Calculated properties

Crystal & Symmetry & System & Theory & Remark & Result \\
\hline
NbRhPt3 & Cmcm & (001) surface, 7.7 Å film & r2SCAN-L & doubtful: it includes the strain energy of another functional's geometry & surface energy 2.21 J/m² \\
orthorhombic K3H2F & No. 71 & substitutional Se impurity at the F site (SeF), substitution level 1/5 & r2SCAN+rVV10 & - & net spin moment of the cell 1 μB; largest spin moment on one atom 0.645 μB \\
orthorhombic Nb4Mo2Si3Ge & No. 38 & - & HSE06 & - & theoretical band gap 0.00 eV \\
rhombohedral Pt2CuIn4 & No. 166 & substitutional Ag impurity at the Pt site (AgPt), substitution level 1/8 & MS-PBEl & - & density of states within about 0.4 eV of the Fermi level 0.427 states/eV per atom \\
spinel CdIn2O4 & - & substitutional Co impurity at the In site (CoIn), Co doping level: 25% & AM05 & doubtful & theoretical widest gap near the Fermi level 1.018 eV \\
GaB3N2P2 & Cm & neutral P vacancy (next to 2 B), 32-atom cell & LDA & - & density of states within about 0.4 eV of the Fermi level 0.150 states/eV per atom \\
orthorhombic MgSiO3 & No. 44 & substitutional F impurity at the O site (FO) (site 1 of 4), substitution level 1/18 & HSE06 & doubtful: it includes the strain energy of another functional's geometry & substitution energy 3.33 eV \\
cubic HfAuIn & No. 216 & substitutional Cd impurity at the Au site (CdAu), substitution level 1/16 & r²SCAN & doubtful & substitution energy 2.34 eV \\
FeSn2 & I4/mcm & Ir substituting for Fe, 1 in 8 & r2SCAN+rVV10 & not the ground state & substitution energy -0.92 eV \\
triclinic Sb6S2Te7 & No. 2 & neutral vacant Sb site (VSb) (next to 2 S and 4 Te), simulation box of 30 atoms & HSE06+D3(BJ) & - & theoretical widest gap near the Fermi level 0.485 eV; theoretical gap between filled and empty levels 0.000 eV \\
orthorhombic In4Al3As7 & No. 44 & substitutional Te impurity at the As site (TeAs) (next to 3 Al and 1 In), substitution level 1/14 & PET-MAD-S 1.6+D3(BJ) (machine-learned potential) & - & substitution energy 0.15 eV \\
tetragonal Ba2Au4In3Sb & No. 115 & neutral vacant Au site (VAu) (site 1 of 3), simulation box of 30 atoms & HSE12 & - & density of states within about 0.4 eV of the Fermi level 0.387 states/eV per atom \\